At the HSEsol level, NiIn in P6/mmm (on the lattice of CuIn) shows a lowest optical phonon at the zone centre (negative if imaginary) of 77.41 cm⁻¹.
According to r2SCAN+D4, BeHgZnS$_3$ in Imm2, orthorhombic (-1.5% biaxial strain in the (100) plane) has a lowest optical phonon at the zone centre (negative if imaginary) of 31.43 cm⁻¹, a mean electronic relative permittivity of 6.246 and a long-wavelength refractive index (mean over directions) of 2.499.
According to PBEsol, CaLaAg$_4$ in Imm2, orthorhombic has a lowest optical phonon at the zone centre (negative if imaginary) of 59.74 cm⁻¹.
At the PBEsol level, Ga$_6$As$_5$Sb in P3m1, trigonal shows a lowest optical phonon at the zone centre (negative if imaginary) of 33.44 cm⁻¹, a mean lattice thermal conductivity at 300 K of 18.73 W/(m K), a lattice thermal conductivity across the c axis at 300 K of 21.65 W/(m K) and a mean lattice thermal conductivity at 300 K with a single isotope of each element of 19.05 W/(m K).
At the PET-OMAD-S (machine-learned potential) level, SrSn2Te3 in P-3m1 shows a lowest optical phonon at the zone centre (negative if imaginary) of 47.83 cm⁻¹.
At the r2SCAN level, HgHfPd in P4/nmm, tetragonal shows a lowest optical phonon at the zone centre (negative if imaginary) of 50.28 cm⁻¹.
According to PBEsol, Cs$_2$Ag$_2$SeTe in P4mm, tetragonal (on the lattice of Cs2Na2SeTe) has a lowest optical phonon at the zone centre (negative if imaginary) of 13.61 cm⁻¹.
According to PBEsol, ZnS (zinc sulfide) in P3m1, trigonal (+2% biaxial strain in the (10-10) plane, other dimensions held) has a lowest optical phonon at the zone centre (negative if imaginary) of 27.45 cm⁻¹.
According to r2SCAN, BiO$_2$ (bismuth dioxide) in C2/c, monoclinic has a lowest optical phonon at the zone centre (negative if imaginary) of 55.77 cm⁻¹.
At the optB88-vdW level, PbGe$_8$Si$_3$ in P3m1, trigonal shows a lowest optical phonon at the zone centre (negative if imaginary) of 31.64 cm⁻¹.
At the PBEsol level, beta-mercury sulfide in F$\bar{4}$3m, cubic (+3.6% shear strain between [110] and [001]) shows a lowest optical phonon at the zone centre (negative if imaginary) of 169.2 cm⁻¹, a mean lattice thermal conductivity at 300 K of 1.628 W/(m K) and a mean lattice thermal conductivity at 300 K with a single isotope of each element of 1.633 W/(m K).
According to r2SCAN, CdTiTeO6 in P312 has a lowest optical phonon at the zone centre (negative if imaginary) of 89.67 cm⁻¹.
According to r2SCAN, Cr$_4$Mg in I4/m, tetragonal has a lowest optical phonon at the zone centre (negative if imaginary) of 178.1 cm⁻¹.
At the PBEsol level, Cu$_2$GeSTe$_2$ in Imm2, orthorhombic (-1.5% uniaxial strain along [001]) shows a lowest optical phonon at the zone centre (negative if imaginary) of 50.10 cm⁻¹.
According to PBEsol, Bi$_3$GaO in Pm$\bar{3}$m, cubic has a lowest optical phonon at the zone centre (negative if imaginary) of -38.99 cm⁻¹.
At the GAM level, Ba$_2$Sr$_2$P$_2$O in I4/mmm, tetragonal shows a lowest optical phonon at the zone centre (negative if imaginary) of 44.52 cm⁻¹.
According to GFN1-xTB (tight binding), SnGeSi4 in P3m1 has a lowest optical phonon at the zone centre (negative if imaginary) of 28.29 cm⁻¹.
According to r2SCAN+rVV10, 2H-molybdenum ditelluride in P6$_3$/mmc, hexagonal (+3.6% shear strain between [11-20] and [0001]) has a lowest optical phonon at the zone centre (negative if imaginary) of 20.54 cm⁻¹.
At the r2SCAN level, In$_2$Ga$_2$PSb$_3$ in P3m1, trigonal (on the lattice of In2Ga2AsSb3) shows a lowest optical phonon at the zone centre (negative if imaginary) of 30.88 cm⁻¹.
According to PBEsol, V$_3$GaO$_6$ in R3, rhombohedral has a lowest optical phonon at the zone centre (negative if imaginary) of 168.2 cm⁻¹.
According to HISS, LiRh2Si in Fm-3m has a lowest optical phonon at the zone centre (negative if imaginary) of 252.7 cm⁻¹.
At the MACE-MPA-0 (machine-learned potential) level, CaPtPb$_2$O$_6$ in Cmmm, orthorhombic (+3% uniaxial strain along [100]) shows a lowest optical phonon at the zone centre (negative if imaginary) of 59.66 cm⁻¹.
According to HSE06, KNaMg$_2$As$_2$ in P4mm, tetragonal has a lowest optical phonon at the zone centre (negative if imaginary) of 84.05 cm⁻¹.
At the r2SCAN level, In$_4$GaAsSb$_4$ in R3m, rhombohedral shows a lowest optical phonon at the zone centre (negative if imaginary) of 27.33 cm⁻¹.
At the rVV10 level, SnPt$_2$S$_4$Se$_2$ in P3m1, trigonal (+3% uniaxial strain along [1-100]) shows a lowest optical phonon at the zone centre (negative if imaginary) of 26.59 cm⁻¹.
According to r2SCAN, Cd$_6$S$_5$Se in R3m, rhombohedral has a lowest optical phonon at the zone centre (negative if imaginary) of 23.72 cm⁻¹, a mean lattice thermal conductivity at 300 K of 7.436 W/(m K), a lattice thermal conductivity across the c axis at 300 K of 7.865 W/(m K), a lattice thermal conductivity along the c axis at 300 K of 6.577 W/(m K) and a mean lattice thermal conductivity at 300 K with a single isotope of each element of 7.680 W/(m K).
According to PBEsol, MgAg2GeS4 in I-42m has a lowest optical phonon at the zone centre (negative if imaginary) of 48.83 cm⁻¹.
At the r2SCAN level, ferroelectric LiNbO3 in R3c (+1% biaxial strain in the (0001) plane) shows a lowest optical phonon at the zone centre (negative if imaginary) of 150.9 cm⁻¹, a mean lattice thermal conductivity at 300 K of 3.702 W/(m K), a lattice thermal conductivity across the c axis at 300 K of 3.278 W/(m K), a lattice thermal conductivity along the c axis at 300 K of 4.551 W/(m K) and a mean lattice thermal conductivity at 300 K with a single isotope of each element of 3.707 W/(m K). Experiment gives unstrained LiNbO3 (R3c) a thermal conductivity of 4.18 W/(m K), a thermal conductivity of 4.5 W/(m K) (single crystal, in the basal plane, 300 K) and a thermal conductivity of 4.4 W/(m K) (single crystal, along c, 300 K).
At the r2SCAN level, BaSr$_2$CaO$_4$ in Cmmm, orthorhombic (-2.4% biaxial strain in the (001) plane) shows a lowest optical phonon at the zone centre (negative if imaginary) of 86.47 cm⁻¹, a mean electronic relative permittivity of 3.694 and a long-wavelength refractive index (mean over directions) of 1.922.
According to SevenNet-0+D3(BJ) (machine-learned potential), SiSSe in C2/m, monoclinic (-3% biaxial strain in the (001) plane) has a lowest optical phonon at the zone centre (negative if imaginary) of 62.71 cm⁻¹.
According to r2SCAN, Ag$_2$CdSiO$_4$ in I$\bar{4}$2m, tetragonal has a lowest optical phonon at the zone centre (negative if imaginary) of 18.54 cm⁻¹.
According to r2SCAN, Y$_2$Tl$_2$SSe$_3$ in P3m1, trigonal has a lowest optical phonon at the zone centre (negative if imaginary) of 32.56 cm⁻¹, a mean electronic relative permittivity of 7.057, a long-wavelength refractive index (mean over directions) of 2.656 and a birefringence (extraordinary less ordinary index) of 0.130.